compound & system & method & remark & result \\
\hline
reaction AlH2(Me-amd)* → AlH(Me-amd)* + H* on Co(0001) & Me-amd: N,N'-dimethylacetamidinate & RPBE//rev-vdW-DF2 & the barrier may be too low, as DFT didn't follow the whole path; the top lies below the separated reactants or products & reaction barrier measured from the adsorbed reactant -0.21 eV; apparent activation energy relative to the gas-phase reactant -0.71 eV \\
reaction Al(C2H5)2(dmap)* → Al(C2H5)(dmap)* + C2H5* on Al/Cu-terminated θ-CuAl2(101) & dmap: 1-dimethylamino-2-propoxide & rev-vdW-DF2 & this method missed its lab check & reaction barrier measured from the adsorbed reactant 0.62 eV; apparent activation energy relative to the gas-phase reactant -0.98 eV \\
reaction C2H5* → CH3CH* + H* on Al-terminated D023-ZrAl3(110) & - & rev-vdW-DF2 & this method missed its lab check & reaction barrier measured from the adsorbed reactant 1.24 eV \\
H abstraction from the hfac ligand, Rh(hfac)(CO)2* → Rh(CF3C(O)CC(CF3)O)(CO)2* + H*, on Al-covered Rh(211) (5.6 nm⁻²) & 1.78 nm² cell, hfac: hexafluoroacetylacetonate & optB88-vdW//rev-vdW-DF2 & the same calculation in rev-vdW-DF2 missed its lab check on clean surfaces' barriers; it may split as it lands; the barrier may be too low, as DFT didn't follow the whole path & reaction barrier measured from the adsorbed reactant 2.34 eV \\
the reaction Pt(CH3)3(Cp)* → Pt(CH2)(CH3)2(Cp)* + H* on Si-terminated PtSi(011) (axes b < a < c) precovered with 5.7 I per nm² & 1.58 nm² cell & RPBE//rev-vdW-DF2 & the surface itself rearranges; the reactant is unbound in this method, so this means little & reaction barrier measured from the adsorbed reactant 3.17 eV \\
the reaction CCHN* → CHC* + N* on Co/Si-terminated CoSi2(110) & - & rev-vdW-DF2 & this method missed its lab check & reaction barrier measured from the adsorbed reactant 1.08 eV \\
the reaction Ru(dmpd)2* → Ru(CH3C(CH2)CHC(CH2)CH2)(dmpd)* + H* on Ru(10-15) precovered with 11.8 H per nm² & 1.69 nm² cell, dmpd: 2,4-dimethylpentadienyl & RPBE//rev-vdW-DF2 & an adsorbed state may be short-lived; the reactant is unbound in this method, so this means little & reaction barrier measured from the adsorbed reactant 0.89 eV \\
SiH3CH3* dissociation to SiH2CH3* + H* on the (112) face of Si-terminated tetragonal WSi2 carrying 4.0 N(CH3)2 per nm² & surface cell area 1.24 nm² & r2SCAN+rVV10//rev-vdW-DF2 & the same calculation in rev-vdW-DF2 missed its lab check on clean surfaces' barriers & reaction barrier measured from the adsorbed reactant 0.84 eV; Ea of the reverse step, with the products adsorbed apart as the reference 1.51 eV; apparent activation energy relative to the gas-phase reactant 0.53 eV \\
the reaction CH3CH2CH2CH2* → CH3CH2CHCH2* + H* on Ir(100) & - & RPBE//rev-vdW-DF2 & - & reaction barrier measured from the adsorbed reactant 0.31 eV \\
surface reaction SiH4* → SiH3* + H* on the (110) face of CsCl-type RuSi with mixed Ru–Si termination and 2.1 preadsorbed C(CH2)3 per nm² & 0.97 nm² cell, tmm: trimethylenemethane & r2SCAN+rVV10//rev-vdW-DF2 & the same calculation in rev-vdW-DF2 missed its lab check on clean surfaces' barriers; it may split as it lands & reaction barrier measured from the adsorbed reactant 0.39 eV \\
CH3NH2(ads) → CH3(ads) + NH2(ads) on mixed-terminated (Si/Ti) Ti5Si3(0001) & - & rev-vdW-DF2 & this method missed its lab check; the program warned about an electronic state & reaction barrier measured from the adsorbed reactant 1.19 eV; apparent activation energy relative to the gas-phase reactant -0.23 eV \\
the reaction Hf(HF)(NH)F3* → Hf(NH)F3* + HF* on Hf/N-terminated HfN(100) & - & r2SCAN+rVV10//rev-vdW-DF2 & the same calculation in rev-vdW-DF2 missed its lab check; freeing the products takes more than this barrier; a reactant or product has no intact minimum & reaction barrier measured from the adsorbed reactant 0.45 eV \\
CH3CH(CH3)NCCH2* → CH3C(CH3)NCCH2* + H* on the Ni/Si-terminated NiSi(010) surface (lattice parameters b < a < c) & - & optB88-vdW//rev-vdW-DF2 & the same calculation in rev-vdW-DF2 missed its lab check & reaction barrier measured from the adsorbed reactant 0.97 eV; apparent activation energy relative to the gas-phase reactant -1.92 eV \\
the reaction Zr(cyclo[CCHCHCHCH])(CH3)2(Cp)* → Zr(CH3)2(Cp)* + cyclo[CCHCHCHCH]* on Si-terminated ZrSi2(021) (axes c < a < b) & - & RPBE//rev-vdW-DF2 & the path may rise further; only an estimate, as no saddle converged & reaction barrier measured from the adsorbed reactant 1.29 eV \\
Si2Cl6* → SiCl2SiCl3* + Cl* on the Si-terminated Mo5Si3(110) surface & - & optB88-vdW//rev-vdW-DF2 & the same calculation in rev-vdW-DF2 missed its lab check & reaction barrier measured from the adsorbed reactant 0.30 eV; apparent activation energy relative to the gas-phase reactant -0.38 eV \\
HfSi(210) surface reaction Hf(CH3)* → Hf(CH2)* + H* (Si-terminated slab, cell edges b < c < a) & - & rev-vdW-DF2 & this method missed its lab check & reaction barrier measured from the adsorbed reactant 1.04 eV \\